{"formula": "InGaZnO4 in the amorphous phase", "case": "O atom (bonded to 2 In and 1 Ga; 3.03 Å from the defect) at interstitial H (charge -1; as H on metal; nearest metals In at 1.7 Å, Ga at 2.4 Å, In at 2.6 Å, In at 3.1 Å and In at 3.2 Å)", "xc": "r2SCAN meta-GGA", "remark": "such values missed their lab check; a learned potential made the glass; usually not the lowest form at this charge", "quadrupole coupling C_Q of ¹⁷O [MHz]": 3.28, "field-gradient asymmetry η": 0.55}
{"formula": "amorphous In-Ga-Zn oxide (In:Ga:Zn = 2:2:1)", "case": "O atom (bonded to 1 In, 1 Ga and 1 Zn at 1.84 to 2.06 Å), defect-free, quenched sample 6", "xc": "r2SCAN with semicore states", "remark": "such values missed their lab check; a learned potential made the glass", "quadrupole coupling C_Q of ¹⁷O [MHz]": 4.77}
{"formula": "a-In–Ga–Zn–O with cation ratio In:Ga:Zn = 1:2:1", "case": "O atom (bonded to 3 Ga; 2.80 Å from the defect) at interstitial H (charge -1; as a hydroxyl; nearest metals Ga at 2.5 Å, Ga at 2.6 Å, Ga at 2.6 Å, In at 2.7 Å and Ga at 3.4 Å)", "xc": "HSE06 on r2SCAN geometries", "remark": "such values missed their lab check; a learned potential made the glass; metals trap two of the electrons, and in HSE06 such forms are almost never as stable as charge +1; includes a lasting rearrangement of the glass", "quadrupole coupling C_Q of ¹⁷O [MHz]": 4.44}